1. AsSc$_2$Sn (space group Cmcm, #63): DFT-r2SCAN wavelength (dip in reflectance) 470 nm, reflectance (dip in reflectance) 41 %
2. I$_4$Pt (space group Pbca, #61): DFT-HSE06 computed band gap 1.35 eV